Calculated properties

According to PBEsol, NbHf₂AlO₈ (I4̄) has a mh* (harmonic average over directions) of 1.980 m_0. According to RPBE, GaCsF₄ (I4̄m2) has a mh* (harmonic average over directions) of 6.918 m_0. According to PBE, GeSi₂O₆ (C222) ((001)-plane biaxial strain: -1.5%) (remark: doubtful) has a mh* (harmonic average over directions) of 2.564 m_0. According to RPBE, Ta₂S₅ (Pbam) (remark: doubtful) has a mh* (harmonic average over directions) of 0.681 m_0. According to PBEsol, TiSrGeO₅ (P2₁/c) ((001)-plane biaxial strain: -1.2%) has a mh* (harmonic average over directions) of 2.587 m_0, a strain energy of 2.547 meV/atom and a direction-averaged in-plane stress σip (positive for tension) of -2.698 GPa. At the BLYP level, α-Ga₄GeO₈ (under 3 GPa) shows a mh* (harmonic average over directions) of 3.172 m_0. According to PBEsol, NaAgH2O2 (Pma2) (-1.2% biaxial strain in the (010) plane) (remark: doubtful) has a mh* (harmonic average over directions) of 2.692 m_0. At the PBEsol+D3 level, thiogallate-type Al₂CdS₄ ((110)-plane biaxial strain: -1.2%) (remark: doubtful) shows a mh* (harmonic average over directions) of 1.391 m_0. At the PBEsol level, a sheet of In2GaSb3Se9 shows a mh* (harmonic average over directions) of 0.374 m_0. At the r2SCAN level, beta-NaS (+3% biaxial (0001) strain at constant perpendicular cell length) (remark: doubtful) shows a mh* (harmonic average over directions) of 1.086 m_0. According to PBEsol, a sheet of Zr3Cl4F2 (-0.75% uniaxial strain in its plane, at right angles to a shortest lattice vector) has a mh* (harmonic average over directions) of 0.488 m_0, a strain energy of 0.601 meV/atom and a σ2D (uniaxial, tensile positive) of -0.703 N/m. According to r2SCAN+rVV10, ZrSSe (C2/m) (in the SnSSe lattice) has a mh* (harmonic average over directions) of 0.372 m_0. At the RPBE level, HfTeO4 (Cmmm) shows a mh* (harmonic average over directions) of 2.805 m_0. At the PBEsol level, AlIn₂Y₂N₅ (R3̄m) shows a mh* (harmonic average over directions) of 0.618 m_0. At the LDA level, ZrCaO₂I₂ (P4mm) (under 1 GPa) (remark: doubtful) shows a mh* (harmonic average over directions) of 0.656 m_0. At the LDA level, MgGe2ZrO5 (P3m1) (-0.75% biaxial strain in the (0001) plane) shows a mh* (harmonic average over directions) of 4.064 m_0. According to PW91, SiGe (R3̄m) has a mh* (harmonic average over directions) of 0.082 m_0. According to LDA, GeTiO₄ (F4̄3m) (remark: doubtful) has a mh* (harmonic average over directions) of 2.070 m_0. According to PBE, Sn₂CdMgO₆ (R3) (under 16 GPa) has a mh* (harmonic average over directions) of 2.229 m_0. According to PBE, Mg₂AsBr (R3̄m) (remark: doubtful) has a mh* (harmonic average over directions) of 0.254 m_0. According to r2SCAN, AlGa₃In₂N₆ (P3m1) has a mh* (harmonic average over directions) of 0.549 m_0. At the PBE level, Cu₇InO₄ (C2/m) shows a mh* (harmonic average over directions) of 1.495 m_0. At the PBE level, ZrTiO4 (Pc) (+1.5% uniaxial strain along [100]) (remark: doubtful) shows a mh* (harmonic average over directions) of 2.741 m_0. In experiments on TiO2 (anatase, I41/amd), the hole mass is 0.8 m_e (298 K). According to PBEsol, TiO₂ (P4₂/nmc) (remark: doubtful) has a mh* (harmonic average over directions) of 1.132 m_0.